DFT results

Calculations on Li5MgIn2 (R-3m) with r²SCAN yield a bulk modulus of 30 GPa.
Calculations on Rb2Mn3O4 (Ibam) with r²SCAN yield a formation energy of -1.75 eV per atom.
With anisotropic Eliashberg theory in r²SCAN, we obtain for InZr3N2 (P63/mmc) a Tc (anisotropic Eliashberg, r2SCAN, any SOC correction included) of 7.3 K.
With r²SCAN, we obtain for the (100) surface of Zr4Cu3 (I4/mmm) a vacuum work function of 3.93 eV.
With r²SCAN, we obtain for the (211) facet of tetragonal Nb5Ge3 a vacuum work function of 4.26 eV.
With r²SCAN+DMFT at 600 K with a fixed double counting, paramagnetic, with an assumed rate for phonons, we obtain for CaCu5-type GdFe5 an electrical resistivity at 600 K from dynamical mean-field theory of 94 μΩ cm.
With r²SCAN, we obtain for Ca9Sn3O2 (P-3m1) an EPC constant λ at an n-type doping level of 0.05 electrons/atom (r2SCAN) of 0.155, an α²F-weighted log-average phonon energy from r2SCAN with 0.05 excess electrons per atom of 17.4 meV, a r2SCAN superconducting transition temperature from anisotropic theory with 0.05 added electrons per atom of 0.0 K and a SC transition temperature (r2SCAN, electron-doped, 0.05 e⁻/atom) of 0.0 K.
With r²SCAN, we obtain for ScPtCu2 (Pmmn) a shear modulus G of 44 GPa and a modulus of elasticity of 119 GPa.
With r²SCAN, of the electrons alone, at long wavelengths, we obtain for Sr3GaN3 (P6_3/m) a n_max − n_min of 0.461 and a refraction index of 2.464.
Calculations on Cd3SeS2 (Imm2) (temperature: 300, grain: 20) with HSE yield a component of the lattice thermal conductivity tensor along c at 300 K (DFT-HSE06, BTE) of 11.21 W/(m·K).
With HSE, we obtain for In4SnSe8 (R3m) a minimum vertical separation between the two lowest conduction bands near the CBM (HSE06, up to 5 eV) of 0.73 eV.
With AMSET without the carriers' screening of phonons (r²SCAN's bands fitted to HSE06's, with spin-orbit coupling), we obtain for wurtz-stannite Cu2MgSiS4 a polar optical phonon (POP) fraction of intrinsic electron scattering at 600 K of 90 %, a thermoelectric power factor (PF) anisotropy ratio, best/worst axis, with electron doping optimised for the best axis (AMSET, T = 600 K) of 6.4, a (S²σ)_max along the best-performing axis (n-type, T = 600 K, AMSET) of 20.5 μW/(cm K²), an electrical conductivity at an electron concentration of 10¹⁹ cm⁻³ and 600 K (AMSET) of 58 S/cm and an AMSET carrier mobility at an n-type doping level of 10¹⁹ cm⁻³ and T = 600 K of 36 cm²/(V s).
With r²SCAN, we obtain for the (201) surface of Sm3NiSi2 (Pnma) a vacuum work function of 3.29 eV.
With r²SCAN+rVV10, we obtain for Sc2PdS (Cmcm) a formation energy of -1.49 eV per atom.
Calculations on LaMg3Ga2 (C2/m) with phonons alone in r²SCAN, at 300 K yield an electron MFP at 300 K from r²SCAN of 7.7 nm.
Calculations on La2GaAs (Cmcm) with r²SCAN yield a ρ of 5.90 g/cm³, a formation energy with respect to competing phases of 19 meV/atom, an E_coh of 4.64 eV per atom and a DOS at the Fermi level of 0.50 per eV per atom.